* orthorhombic Ta4CN3 (space group Cmm2, #35): DFT-PBEsol DOS within ~0.2 eV of E_F 0.405 states/eV per atom, shear modulus (VRH average) 232.1 GPa, modulus of elasticity (Hill average) 569.5 GPa, Poisson's ratio (Hill) 0.227, polycrystalline longitudinal sound velocity 6.618 km s⁻¹, S-wave velocity of the polycrystalline material 3.934 km s⁻¹
* tetragonal AlNi2AgO4 (space group I-42m, #121), +2.4% equibiaxial strain in (110), other strain components zero: DFT (r2SCAN) magnetic moment per atom 0.50 Bohr magnetons per atom
* orthorhombic HgZnTe2 (space group Pmn2_1, #31), under an applied pressure of 1 GPa: PET-OMat-S (machine-learned potential) wavenumber of the lowest-lying optical phonon at the Brillouin zone centre (negative if imaginary) 20.50 cm-1
* Zn6MgS6Se (space group R3m): PET-OMat-S (machine-learned potential) enthalpy of formation -0.88 eV per atom
* V5Ru (space group Cmmm): SevenNet-0 (machine-learned potential) (remark: doubtful: it relaxed to a cell whose proportions differ from the given one's by over 8%) wavenumber of the lowest-lying optical phonon at the Brillouin zone centre (negative if imaginary) 103.9 cm-1
* tetragonal Cu5LaF8 (space group I-4m2, #119): DFT (r2SCAN) electron band mass 1.17 m_0
* monoclinic Al2Mo3Hf2Ta (space group C2, #5): r²SCAN+D3(BJ)-ATM calculated band gap 0.00 eV
* rhombohedral Ca2SbBr (space group R-3m, #166): DFT-PBEsol V/N 30.8 Å3/atom